Calculated properties

According to ωB97M-V//ωB97X-D3(BJ), the breakup of the free negative ion MoH2F3⁻ into MoHF3 and H⁻ fragments (remark: not checked against measurements) has a ΔE of dissociation at 0 K of 3.18 eV.

According to ωB97M-V//ωB97X-D3(BJ), the gas-phase dissociation NBr3⁻ → NBr2 + Br⁻ (remark: not checked against measurements) has a ΔE of dissociation at 0 K of 0.31 eV.

According to ωB97M-V//ωB97X-D3(BJ), the gas-phase dissociation ZnBrI⁺ → ZnBr⁺ + I (remark: not checked against measurements) has a ΔE of dissociation at 0 K of 1.99 eV.

According to ωB97M-V//ωB97X-D3(BJ), B(CF3)⁻(g) → B⁻(g) + CF3(g) (remark: not checked against measurements) has a ΔE of dissociation at 0 K of 4.14 eV.

According to ωB97M-V//ωB97X-D3(BJ), the gas-phase dissociation AuMe(NH3)⁺ → Au(NH3)⁺ + CH3 (remark: not checked against measurements) has a ΔE of dissociation at 0 K of 1.69 eV.

At the ωB97M-V//ωB97X-D3(BJ) level, the gas-phase dissociation Rh(acac)(CO)⁺ → Rh(acac) + CO⁺ (acac: acetylacetonato) (remark: not checked against measurements; a ground state's spin is unsure; spin-contaminated) shows a ΔE of dissociation at 0 K of 8.77 eV.

According to ωB97M-V//ωB97X-D3(BJ), the reaction InHCl2⁺(g) → InHCl⁺(g) + Cl(g) (remark: not checked against measurements) has a ΔE of dissociation at 0 K of 0.78 eV.

At the ωB97M-V//ωB97X-D3(BJ) level, the gas-phase dissociation SiCl(OH)3⁻ (in loosely held pieces) → SiCl(OH)2 + OH⁻ (remark: not checked against measurements; the ion is at best metastable) shows a ΔE of dissociation at 0 K of 3.77 eV.

At the ωB97M-V//ωB97X-D3(BJ) level, InCl2(NSi2H6)⁻(g) → InCl2(g) + NSi2H6⁻(g) (remark: not checked against measurements) shows a ΔE of dissociation at 0 K of 2.53 eV.

At the ωB97M-V//ωB97X-D3(BJ) level, the gas-phase dissociation InCl2(OMe)⁻ → InCl2⁻ + OCH3 (remark: not checked against measurements) shows a ΔE of dissociation at 0 K of 1.64 eV.

At the ωB97M-V//ωB97X-D3(BJ) level, the gas-phase dissociation SnCl4(PMe3)⁺ (in loosely held pieces) → SnCl3(PMe3)⁺ + Cl (remark: not checked against measurements) shows a ΔE of dissociation at 0 K of 1.37 eV.

According to ωB97M-V//ωB97X-D3(BJ), the gas-phase dissociation RuCl3(NH2)⁻ → RuCl2(NH2)⁻ + Cl (remark: not checked against measurements; a ground state's spin is unsure) has a ΔE of dissociation at 0 K of 3.34 eV.

At the ωB97M-V//ωB97X-D3(BJ) level, the gas-phase dissociation HfCp2H⁺ → HfCpH + Cp⁺ (remark: not checked against measurements; a ground state's spin is unsure; spin-contaminated; a structure keeps a stray imaginary mode) shows a ΔE of dissociation at 0 K of 7.53 eV.

At the ωB97M-V//ωB97X-D3(BJ) level, the gas-phase dissociation RhCp(C2Me2)(CO)⁺ → RhCp(C2Me2) + CO⁺ (C2Me2: 2-butyne) (remark: not checked against measurements) shows a ΔE of dissociation at 0 K of 8.69 eV.

At the ωB97M-V//ωB97X-D3(BJ) level, the gas-phase dissociation PbMe⁻ → Pb⁻ + CH3 (remark: not checked against measurements) shows a ΔE of dissociation at 0 K of 1.78 eV.

At the ωB97M-V//ωB97X-D3(BJ) level, the gas-phase dissociation InCl2(OPh)⁻ → InCl2⁻ + OPh (remark: not checked against measurements) shows a ΔE of dissociation at 0 K of 1.40 eV.

According to ωB97M-V//ωB97X-D3(BJ), O atom loss from gas-phase ReO2F⁻ to give ReOF⁻ (remark: not checked against measurements) has a ΔE of dissociation at 0 K of 6.73 eV.

According to ωB97M-V//ωB97X-D3(BJ), the gas-phase dissociation SiCl2(NEt2)⁻ → SiCl2 + NEt2⁻ (remark: not checked against measurements) has a ΔE of dissociation at 0 K of 3.82 eV.

According to ωB97M-V//ωB97X-D3(BJ), the gas-phase dissociation GeH3Ph⁺ → GeH2Ph + H⁺ (remark: not checked against measurements) has a ΔE of dissociation at 0 K of 8.04 eV.

At the ωB97M-V//ωB97X-D3(BJ) level, the gas-phase dissociation SiCl3(NH3)⁻ (in loosely held pieces) → SiCl2(NH3)⁻ (as loosely held pieces) + Cl (remark: not checked against measurements) shows a ΔE of dissociation at 0 K of 4.66 eV.

At the ωB97M-V//ωB97X-D3(BJ) level, the gas-phase dissociation ZrCl3(O2CH)⁻ → ZrCl2(O2CH)⁻ + Cl (remark: not checked against measurements; a ground state's spin is unsure; spin-contaminated) shows a ΔE of dissociation at 0 K of 5.08 eV.

According to ωB97M-V//ωB97X-D3(BJ), the gas-phase dissociation Te(tBu)F⁺ → Te(tBu) + F⁺ (remark: not checked against measurements) has a ΔE of dissociation at 0 K of 12.96 eV.

According to ωB97M-V//ωB97X-D3(BJ), the gas-phase dissociation In(MeCp)⁺ → In + MeCp⁺ (remark: not checked against measurements; a structure keeps a stray imaginary mode; a ground state's spin is unsure) has a ΔE of dissociation at 0 K of 3.55 eV.

At the ωB97M-V//ωB97X-D3(BJ) level, the gas-phase dissociation Ga(iPr)3⁺ → Ga(iPr)2⁺ + iPr (remark: not checked against measurements) shows a ΔE of dissociation at 0 K of 0.95 eV.